formula; symmetry; functional; heat of formation [eV/atom]
AuSeTl; Cmcm; r2SCAN; -0.30